crystal & space group & case & functional & remark & result \\
\hline
Mg2IrSi2 & P4/mbm & - & DFT-PBEsol & - & average DOS within approximately ±0.2 eV of the Fermi level 0.158 states/eV per atom \\
SrHfPd2 & #123 & - & WC & - & average DOS within approximately ±0.2 eV of the Fermi level 0.603 states/eV per atom; mean Fermi velocity ⟨vF⟩ 4.366 10⁵ m/s \\
Sr2IrPtIn4 & Amm2 & - & r2SCAN+rVV10 & - & average DOS within approximately ±0.2 eV of the Fermi level 0.411 states/eV per atom \\
ScZrZn & #129 & - & mBEEF & doubtful: the cell isn't fully relaxed & average DOS within approximately ±0.2 eV of the Fermi level 0.896 states/eV per atom \\
HfNbN2 & #164 & at the lattice parameters of HfZrN2 & AM05 & - & average DOS within approximately ±0.2 eV of the Fermi level 0.250 states/eV per atom \\
TaTiMo2P4 & #25 & - & DFT-r2SCAN & - & average DOS within approximately ±0.2 eV of the Fermi level 0.333 states/eV per atom \\
TaMo4N5 & #38 & - & r2SCAN+SOC & - & average DOS within approximately ±0.2 eV of the Fermi level 0.484 states/eV per atom \\
Nb2Mo3N5 & #187 & at the lattice parameters of W2Mo3N5 & optB88-vdW & - & average DOS within approximately ±0.2 eV of the Fermi level 0.376 states/eV per atom \\
HfAu5 & #189 & - & HISS & - & average DOS within approximately ±0.2 eV of the Fermi level 0.410 states/eV per atom; polycrystalline shear modulus in the Voigt-Reuss-Hill approximation 45.07 GPa; Hill Young's modulus EH 123.5 GPa; single-crystal elastic constant C11 253.9 GPa; single-crystal elastic constant C12 141.7 GPa; single-crystal elastic constant C13 102.3 GPa \\
GaSb4P2As3 & #119 & - & DFT (LDA) & - & average DOS within approximately ±0.2 eV of the Fermi level 0.338 states/eV per atom \\
α-Rh2As & - & - & DFT-HSE06 & - & average DOS within approximately ±0.2 eV of the Fermi level 0.278 states/eV per atom; mean Fermi velocity ⟨vF⟩ 9.988 10⁵ m/s \\
Sn3Si7 & #119 & (001) biaxial strain, ε = -1.5% & r2SCAN+rVV10 & - & average DOS within approximately ±0.2 eV of the Fermi level 0.122 states/eV per atom; E_strain 4.757 meV atom⁻¹; average in-plane stress (σxx + σyy)/2 (tensile > 0) -2.077 GPa \\
epsilon-Ag3Sn & - & uniaxial ε_[010] = +1.5%, ε⊥ = 0 & DFT-HSE06 & - & average DOS within approximately ±0.2 eV of the Fermi level 0.213 states/eV per atom; E_strain 1.515 meV atom⁻¹; uniaxial stress (tension positive) 1.682 GPa \\
CoFe7 & #225 & - & LDA (VWN) & - & average DOS within approximately ±0.2 eV of the Fermi level 1.601 states/eV per atom; maximum atom-resolved spin moment 0.000 Bohr magnetons \\
Mg2La2Pd & #139 & at the lattice parameters of Mg2Sc2Pd & DFT-HSE06 & doubtful & average DOS within approximately ±0.2 eV of the Fermi level 0.715 states/eV per atom \\
VNb2Mo5 & #139 & - & DFT-PBEsol & - & average DOS within approximately ±0.2 eV of the Fermi level 0.516 states/eV per atom; polycrystalline shear modulus in the Voigt-Reuss-Hill approximation 99.45 GPa; Hill Young's modulus EH 263.1 GPa; single-crystal elastic constant C11 439.3 GPa; single-crystal elastic constant C12 151.3 GPa; single-crystal elastic constant C13 152.7 GPa \\
InGa2BSb4 & #160 & - & HISS & - & average DOS within approximately ±0.2 eV of the Fermi level 0.028 states/eV per atom \\
LaTeSe2O & #129 & - & LDA+U & - & average DOS within approximately ±0.2 eV of the Fermi level 0.151 states/eV per atom \\
SnGe5 & #44 & - & DFT-PBEsol & - & average DOS within approximately ±0.2 eV of the Fermi level 0.036 states/eV per atom \\
Ir2Al2Ge & #164 & - & DFT-HSE06 & - & average DOS within approximately ±0.2 eV of the Fermi level 0.304 states/eV per atom; polycrystalline shear modulus in the Voigt-Reuss-Hill approximation 84.86 GPa; Hill Young's modulus EH 223.2 GPa; single-crystal elastic constant C11 309.2 GPa; single-crystal elastic constant C12 155.7 GPa; single-crystal elastic constant C13 139.2 GPa \\
CaZnAl & #189 & - & r2SCAN+SOC & - & average DOS within approximately ±0.2 eV of the Fermi level 0.406 states/eV per atom \\
PtZn2Al & #194 & - & DFT-PBEsol & - & average DOS within approximately ±0.2 eV of the Fermi level 0.220 states/eV per atom; polycrystalline shear modulus in the Voigt-Reuss-Hill approximation 47.97 GPa; Hill Young's modulus EH 128.8 GPa; single-crystal elastic constant C11 224.3 GPa; single-crystal elastic constant C12 118.3 GPa; single-crystal elastic constant C13 91.38 GPa \\
Sn3S3Se2Te & P3m1 & - & r2SCAN+rVV10 & - & average DOS within approximately ±0.2 eV of the Fermi level 0.149 states/eV per atom \\
Pd2B & #12 & - & DFT-PBEsol & - & average DOS within approximately ±0.2 eV of the Fermi level 0.356 states/eV per atom \\
TiPTe & Immm & - & DFT-HSE06 & - & average DOS within approximately ±0.2 eV of the Fermi level 0.080 states/eV per atom; polycrystalline shear modulus in the Voigt-Reuss-Hill approximation 94.42 GPa; Hill Young's modulus EH 221.6 GPa; VRH Poisson's ratio 0.173; longitudinal wave velocity of the polycrystalline aggregate 6.196 km s⁻¹; speed of sound (shear waves, polycrystal) 3.895 km s⁻¹ \\
BaAgCu & P-6m2 & - & BLYP & - & average DOS within approximately ±0.2 eV of the Fermi level 0.432 states/eV per atom; mean Fermi velocity ⟨vF⟩ 5.478 10⁵ m/s \\
HfZr3Pt2N2 & P3m1 & - & HISS & - & average DOS within approximately ±0.2 eV of the Fermi level 0.544 states/eV per atom \\
Ca2PdAuP2 & #187 & - & DFT-r2SCAN & - & average DOS within approximately ±0.2 eV of the Fermi level 0.189 states/eV per atom; direction-averaged Drude plasma frequency 4.108 eV; in-plane Drude plasma frequency 5.029 eV; product of resistivity and electron mean free path, averaged over directions 26.02 10⁻¹⁶ Ω m²; product of resistivity and electron mean free path in the ab plane 17.36 10⁻¹⁶ Ω m² \\
BaAgZn2Ga & Imm2 & at 4 GPa & r2SCAN+SOC & - & average DOS within approximately ±0.2 eV of the Fermi level 0.408 states/eV per atom \\
TaW2 & #227 & - & DFT-PBEsol & - & average DOS within approximately ±0.2 eV of the Fermi level 0.922 states/eV per atom; direction-averaged Drude plasma frequency 3.963 eV; product of resistivity and electron mean free path, averaged over directions 11.00 10⁻¹⁶ Ω m² \\
Ba2SrAu & #38 & - & r2SCAN+SOC & - & average DOS within approximately ±0.2 eV of the Fermi level 0.880 states/eV per atom; mean Fermi velocity ⟨vF⟩ 2.761 10⁵ m/s \\
Ni3ZnC & #221 & +1.6% biaxial (001) strain at constant perpendicular cell length & r2SCAN-L & - & average DOS within approximately ±0.2 eV of the Fermi level 0.972 states/eV per atom; E_strain 7.748 meV atom⁻¹; average in-plane stress (σxx + σyy)/2 (tensile > 0) 7.019 GPa \\